Computed values

Task: estimate the HSE06 result for the vacancy–gallium complex (V_O–Ga_Al) in theta-alumina (charge +1, spin 1/2, on the Al site with 4 O at a mean 1.77 Å and the O site with 3 Al at a mean 1.83 Å, about Cs symmetry, nucleus: O with 1 Ga at 1.87 Å and 3 Al at 1.92 to 1.97 Å, 1.87 Å from the atom with the most spin) (remark: this charge is never the stable one).
Answer: oxygen-17 hyperfine interaction tensor eigenvalue closest to zero -14.5 MHz, oxygen-17 hyperfine interaction tensor eigenvalue with the middle absolute value -14.6 MHz, oxygen-17 hyperfine interaction tensor eigenvalue farthest from zero -32.9 MHz and core-polarization contribution to the ¹⁷O isotropic hyperfine coupling constant 4.54 MHz

Q: What does HSE06 give for the vacancy–scandium complex (V_O–Sc_Zr) in monoclinic zirconia (charge 0, spin 1/2, on the O site with 3 Zr at a mean 2.09 Å, about C1 symmetry, nucleus: O with 3 Zr at 2.11 to 2.30 Å and 1 Sc at 2.22 Å, 4.44 Å from the atom with the most spin)?
A: The oxygen-17 hyperfine interaction tensor eigenvalue closest to zero is -3.65 MHz, the oxygen-17 hyperfine interaction tensor eigenvalue with the middle absolute value is -4.10 MHz, the oxygen-17 hyperfine interaction tensor eigenvalue farthest from zero is -15.0 MHz and the core-polarization contribution to the ¹⁷O isotropic hyperfine coupling constant is 2.20 MHz.

Task: estimate the HSE06 result for the copper–tin complex (Cu_i–Sn_Hf) in monoclinic hafnium oxide (charge 0, spin 1/2, about C1 symmetry, nucleus: O with 2 Hf at 2.02 to 2.12 Å and 1 Sn at 2.17 Å, 2.17 Å from the atom with the most spin) (remark: this charge is never the stable one).
Answer: oxygen-17 hyperfine interaction tensor eigenvalue closest to zero -79.7 MHz, oxygen-17 hyperfine interaction tensor eigenvalue with the middle absolute value -80.2 MHz, oxygen-17 hyperfine interaction tensor eigenvalue farthest from zero -119 MHz and core-polarization contribution to the ¹⁷O isotropic hyperfine coupling constant 9.69 MHz

Q: What does HSE06 give for the lithium–iron complex (Li_Ga–Fe_Ga) in β-gallium oxide (charge -2, spin 5/2, on the Ga site with 6 O at a mean 2.00 Å and the Ga site with 6 O at a mean 2.00 Å, about C1 symmetry, nucleus: O with 1 Ga at 1.79 Å, 1 Fe at 1.86 Å and 1 Li at 2.06 Å, 1.86 Å from the atom with the most spin)?
A: The oxygen-17 hyperfine interaction tensor eigenvalue closest to zero is -11.2 MHz, the oxygen-17 hyperfine interaction tensor eigenvalue with the middle absolute value is -15.4 MHz, the oxygen-17 hyperfine interaction tensor eigenvalue farthest from zero is -19.7 MHz and the core-polarization contribution to the ¹⁷O isotropic hyperfine coupling constant is 6.14 MHz.